Calculated properties

Task: estimate the PBE result for Ir₃Ta₃Ge₂Si (P6̄) (remark: doubtful: it includes the strain energy of another functional's geometry).
Answer: formation energy -0.46 eV per atom

Q: What does GFN1-xTB (tight binding) give for ordered Ga₀.₈₇₅Al₀.₁₂₅P (P3m1) (biaxially strained by -2% in the (0001) plane)?
A: The total energy per atom referenced to zero strain is 9.200 meV atom⁻¹ and the mean biaxial stress (tension positive) is -3.401 GPa.

Task: estimate the r2SCAN+D3(BJ) result for NbMo3S8 (Pmm2) (+3% uniaxial strain along [001]).
Answer: maximum first-shell bond length around niobium 2.476 Å and average strain perpendicular to the loading direction -0.539 %

Task: estimate the PBE result for AuNa₂KO₂ (Imm2) (remark: doubtful: the gap is so narrow that the bands may be inverted).
Answer: electron effective mass 0.34 mₑ

Q: What does PBE give for LaYAl2O6 (I-42m)?
A: The harmonic mean of the directional hole effective masses is 1.065 mₑ.

Task: estimate the AM05 result for FeCuCl₄ (Cmmm) (remark: doubtful: it relaxed to a cell whose proportions differ from the given one's by over 8%).
Answer: volume per atom 21.9 Å^3/atom

Q: What does PBEsol give for Zn₆MnV (P4/mmm) (biaxially strained by -0.8% in the (001) plane) (remark: doubtful)?
A: The cell length a is 3.742 Å, the lattice parameter c is 7.438 Å, the mass density is 7.942 g/cm3, the mean NN distance is 2.626 Å, the shortest Mn–X distance (X in the first shell) is 2.620 Å and the maximum first-shell bond length around manganese is 2.646 Å.

Task: estimate the r²SCAN result for Cs4CdNi3F12 (R-3m) (+3.6% biaxial strain in the (0001) plane, other dimensions held).
Answer: mean NN distance 2.278 Å, shortest Cd–X distance (X in the first shell) 2.307 Å and maximum first-shell bond length around cadmium 2.307 Å

Task: estimate the MACE-MPA-0 (machine-learned potential) result for YAl2 (Fd-3m) (at 1 GPa).
Answer: lowest optical phonon frequency at Γ (imaginary shown as negative) 117.9 cm-1

Q: What does PW91 give for a sheet of Mo2SeS3 (-0.8% biaxial strain in its plane)?
A: The harmonic mean of the directional hole effective masses is 0.616 mₑ.

Task: estimate the MACE-MPA-0 (machine-learned potential) result for AlGaO₃ (R3c) (pressurized to 10 GPa).
Answer: volume per atom 8.9 Å^3/atom

Task: estimate the PBEsol result for CdCaC₂O₆ (R3̄) ((101̄0)-plane biaxial strain: +1.5%, cell clamped out of plane).
Answer: electron effective mass 0.82 mₑ